Computed values

r2SCAN meta-GGA run on tetragonal CaV2Ga4 (space group #139) finished: density ρ = 6.151 g/cc, mean NN distance = 2.661 angstrom, unit cell dimension a = 6.645 angstrom, c-axis length = 5.146 angstrom, mean Ca-site bond distance (CN = 4) = 2.813 angstrom
DFT (PBEsol) run on Cu2CoSiSe4 (space group I-42m) finished: density ρ = 5.513 g/cc, mean NN distance = 2.341 angstrom, unit cell dimension a = 5.415 angstrom, c-axis length = 10.89 angstrom, mean Si-site bond distance (CN = 4) = 2.333 angstrom [measured: Cu2CoSiSe4 (orthorhombic, Pmn21): density = 5.32 g/cm³ (calculated from X-ray cell)]
r2SCAN meta-GGA run on tetragonal MgHgSi2Sb4 (space group #82) finished: density ρ = 5.263 g/cc, mean NN distance = 2.652 angstrom, unit cell dimension a = 6.352 angstrom, c-axis length = 12.02 angstrom, mean Sb-site bond distance (CN = 4) = 2.706 angstrom
r2SCAN meta-GGA run on In3GaAsN2Sb (space group Cm) finished: density ρ = 6.264 g/cc, mean NN distance = 2.227 angstrom, unit cell dimension a = 13.12 angstrom, unit-cell parameter b = 3.845 angstrom, c-axis length = 6.818 angstrom, β (conventional cell) = 100.1 deg
DFT (PBEsol) run on BeCaSSe (space group P3m1) finished: density ρ = 2.950 g/cc, mean NN distance = 2.343 angstrom, unit cell dimension a = 3.848 angstrom, c-axis length = 7.031 angstrom, mean Ca-site bond distance (CN = 4) = 2.693 angstrom
r2SCAN meta-GGA run on cubic Mg2HgGe (space group #225) finished: density ρ = 6.726 g/cc, mean NN distance = 2.955 angstrom, unit cell dimension a = 6.824 angstrom, mean Mg-site bond distance (CN = 8) = 2.955 angstrom
r2SCAN meta-GGA run on cubic Y6AlGaC2 (space group #225) finished: density ρ = 4.698 g/cc, mean NN distance = 2.638 angstrom, unit cell dimension a = 9.743 angstrom, mean bond length at the C site for 6-fold coordination = 2.436 angstrom
r2SCAN meta-GGA run on rhombohedral strontium nitride bromide (Sr2NBr) (space group #160) finished: density ρ = 4.542 g/cc, mean NN distance = 2.783 angstrom, unit cell dimension a = 3.906 angstrom, c-axis length = 22.34 angstrom, mean Sr-site bond distance (CN = 3) = 2.628 angstrom
r2SCAN meta-GGA run on rhombohedral CuInSn2O6 (space group #146) finished: density ρ = 6.872 g/cc, mean NN distance = 2.043 angstrom, unit cell dimension a = 5.394 angstrom, c-axis length = 14.72 angstrom, mean In-site bond distance (CN = 6) = 2.207 angstrom
r2SCAN meta-GGA run on trigonal BaCaAg2P2 (space group #164) finished: density ρ = 5.402 g/cc, mean NN distance = 2.787 angstrom, mean bond length at the P site for 3-fold coordination = 2.552 angstrom
r2SCAN meta-GGA run on BaSrCuZn (space group R3m) finished: density ρ = 4.159 g/cc, mean NN distance = 2.942 angstrom, unit cell dimension a = 4.461 angstrom, c-axis length = 24.60 angstrom, mean Cu-site bond distance (CN = 3) = 2.576 angstrom
r2SCAN meta-GGA run on cubic TiPtAl2 (space group #225) finished: density ρ = 8.258 g/cc, mean NN distance = 2.687 angstrom, unit cell dimension a = 6.204 angstrom, mean Pt-site bond distance (CN = 8) = 2.687 angstrom
r2SCAN meta-GGA run on tetragonal Mg5O2Te3 (space group #119) finished: density ρ = 3.953 g/cc, mean NN distance = 2.428 angstrom, unit cell dimension a = 4.036 angstrom, c-axis length = 27.66 angstrom, mean O-site bond distance (CN = 4) = 2.145 angstrom
DFT (PBEsol) run on orthorhombic NbTi2C2N (space group #38) finished: density ρ = 5.964 g/cc, mean NN distance = 2.192 angstrom, unit cell dimension a = 2.741 angstrom, unit-cell parameter b = 8.933 angstrom, c-axis length = 5.155 angstrom, mean Ti-site bond distance (CN = 6) = 2.198 angstrom
r2SCAN meta-GGA run on orthorhombic SnHg2ZnTe4 (space group #25) finished: density ρ = 6.369 g/cc, mean NN distance = 2.768 angstrom, unit cell dimension a = 4.527 angstrom, unit-cell parameter b = 10.15 angstrom, c-axis length = 6.219 angstrom, mean Sn-site bond distance (CN = 4) = 3.093 angstrom
HSE06 hybrid DFT run on monoclinic Ba4Zn2AsP3 (space group #8) finished: density ρ = 4.829 g/cc, mean NN distance = 2.802 angstrom, unit cell dimension a = 14.83 angstrom, unit-cell parameter b = 6.448 angstrom, c-axis length = 6.828 angstrom, β (conventional cell) = 116.7 deg
r2SCAN meta-GGA run on RuCo8 (space group I4/mmm) finished: density ρ = 9.337 g/cc, mean NN distance = 2.460 angstrom, unit cell dimension a = 7.551 angstrom, c-axis length = 3.571 angstrom, mean Co-site bond distance (CN = 12) = 2.516 angstrom
HSE06 hybrid DFT run on Pb6S2TeSe3 (space group Cm) finished: density ρ = 7.918 g/cc, mean NN distance = 3.033 angstrom, unit cell dimension a = 22.63 angstrom, unit-cell parameter b = 4.355 angstrom, c-axis length = 7.543 angstrom, β (conventional cell) = 109.4 deg
r2SCAN meta-GGA run on Ca2Y4Pt5Au (space group I4/mmm) finished: density ρ = 10.34 g/cc, mean NN distance = 2.978 angstrom, unit cell dimension a = 4.943 angstrom, c-axis length = 21.15 angstrom, mean bond length at the Au site for 13-fold coordination = 3.213 angstrom, mean bond length at the Pt site for 13-fold coordination = 3.200 angstrom
HSE06 hybrid DFT run on cubic Cu3AgBr4 (space group #215) finished: density ρ = 5.066 g/cc, mean NN distance = 2.522 angstrom, unit cell dimension a = 5.873 angstrom, mean bond length at the Cu site for 4-fold coordination = 2.497 angstrom, mean bond length at the Ag site for 4-fold coordination = 2.693 angstrom
r2SCAN meta-GGA run on tetragonal Pt5AlGa (space group #123) finished: density ρ = 16.31 g/cc, mean NN distance = 2.607 angstrom, unit cell dimension a = 3.915 angstrom, c-axis length = 7.122 angstrom, mean Ga-site bond distance (CN = 8) = 2.551 angstrom
r2SCAN meta-GGA run on monoclinic Ba4P2FBr (space group #10) finished: density ρ = 4.304 g/cc, mean NN distance = 3.178 angstrom, unit cell dimension a = 7.787 angstrom, unit-cell parameter b = 4.648 angstrom, c-axis length = 8.040 angstrom, β (conventional cell) = 109.7 deg
r2SCAN meta-GGA run on IrRh2Pt (space group I-4m2) finished: density ρ = 17.34 g/cc, mean NN distance = 2.717 angstrom, unit cell dimension a = 3.842 angstrom, c-axis length = 7.695 angstrom, mean Ir-site bond distance (CN = 12) = 2.718 angstrom
rev-vdW-DF2 run on SbSeCl (space group R3m) finished: density ρ = 4.597 g/cc, mean NN distance = 2.823 angstrom, unit cell dimension a = 3.991 angstrom, c-axis length = 18.56 angstrom, mean Sb-site bond distance (CN = 6) = 2.840 angstrom